First-principles data

BEEF-vdW predicts that Ni7Si3 (C2/m, #12) (remark: doubtful: it includes the strain energy of another functional's geometry) has an energy of formation of -0.5 eV/atom. HSE06 predicts that Co2Ir4Ru3 (Immm, #71) (remark: doubtful: it includes the strain energy of another functional's geometry) has an energy of formation of 0.2 eV/atom. LDA predicts that a 2D sheet of Pt3S2Te4 (remark: doubtful: it includes the strain energy of another functional's geometry) has an energy of formation of -0.3 eV/atom. SevenNet-0 (machine-learned potential) predicts that Al2GaGe2RhSc3 (Amm2, #38) has an energy of formation of -0.8 eV/atom. PET-MAD-S 1.6 (machine-learned potential) gives LiAgHgSiSe4 (Pc) an energy of formation of -0.6 eV/atom. r²SCAN+SOC predicts that Sc3AsS2 (P-3m1) has an energy of formation of -2.0 eV/atom. r2SCAN gives Ba2Bi2Cd (Cmc2_1, #36) an energy of formation of -1.0 eV/atom. PBEsol gives La4Al3InO4 (I4mm) an energy of formation of -2.0 eV/atom. r2SCAN predicts that AlCuLa2Pd5 (Cm, #8) has an energy of formation of -0.8 eV/atom. When LiCl (cubic, Fm-3m) is measured, the formation enthalpy is -408 kJ/mol. HSE06 gives LiCl (lithium chloride) (P4_2/mnm, #136) an energy of formation of -2.0 eV/atom. rMS-RPBEl predicts that As2Co2FeTa (Pmc2_1, #26) (remark: doubtful: it includes the strain energy of another functional's geometry) has an energy of formation of -0.3 eV/atom. r2SCAN predicts that Bi2MnTi4 (I4/mcm, #140) (remark: doubtful: it includes the strain energy of another functional's geometry) has an energy of formation of -0.3 eV/atom. PET-OMat-S (machine-learned potential) gives Nb2Sb2Ti3Zr (I4mm, #107) an energy of formation of -0.3 eV/atom. AM05 gives ordered FeSi1.25Ge0.75 (C2, #5) (remark: doubtful: it includes the strain energy of another functional's geometry) an energy of formation of -0.2 eV/atom. LDA predicts that CaGaPd6Sr (Cm, #8) (remark: doubtful: it includes the strain energy of another functional's geometry) has an energy of formation of -0.6 eV/atom. AM05 predicts that BaLa2Co (P-3m1) has an energy of formation of 0.0 eV/atom. PET-OMat-S (machine-learned potential) predicts that Ba2Ge6Sr (Immm, #71) has an energy of formation of -0.4 eV/atom. LDA predicts that Al5Co2NiRu2 (R-3m, #166) (remark: doubtful: it includes the strain energy of another functional's geometry) has an energy of formation of -0.7 eV/atom. PBEsol predicts that MgZrO3 (magnesium zirconate) (R3c, #161) has an energy of formation of -3.2 eV/atom. r²SCAN+SOC gives Ag5CuSn6 (R-3, #148) an energy of formation of 0.1 eV/atom. rVV10 predicts that CdI6Sn2 (C2/m, #12) has an energy of formation of -0.9 eV/atom. HSE06 gives Mg4Hf4Sb3As (Amm2) an energy of formation of -0.5 eV/atom. PET-OMat-S (machine-learned potential) predicts that Co2Cu2Ni (C2/m, #12) has an energy of formation of 0.1 eV/atom. r2SCAN predicts that Br4Cs2I2Tc (I4/mmm, #139) has an energy of formation of -1.2 eV/atom.